| Compound | Symmetry | Theory | Result |
|---|---|---|---|
| TiRuSi | Pnma | GGA-PBEsol | density 6.917 g/cm³; mean distance to the nearest neighbour 2.476 Å; lattice constant a 6.030 Å; lattice constant b 3.928 Å; lattice constant c 7.178 Å; mean distance from the Ru site to its 12 nearest neighbours 2.710 Å |
| HfTaCSi | R3m | SevenNet-l3i5 (machine-learned potential) | lowest optical phonon at the zone centre (negative if imaginary) 100.2 cm⁻¹ |
| Zn7S5Se2 | I-4m2 | SevenNet-l3i5+D3(BJ) (machine-learned potential) | energy of formation -0.81 eV/atom |
| AlB2-type yttrium diboride | - | GGA-PBE | elastic Debye temperature 781.6 K |